## (010) ordered Zr0.25Ti0.75O2 surface (Cmmm), 9.8 Å thick
DFT (PBE) results
ionization energy: 6.95 eV

## AlTaO4 (P2/c)
HSE06@PBE results
calculated smallest direct gap: 5.758 eV